First-principles data

O interstitial at the asymmetric Σ75 (3 -4 0)/(2 -11 10) GB (θ = 52.2°) in CsCl-structured RuAl, site ranked 90 of 127 from the most stable by a learned potential, 0.75 solute atoms per nm² | RPBE (remark: not checked against measurements) | solute segregation energy with respect to its preferred site in bulk RuAl (negative = favourable) 0.10 eV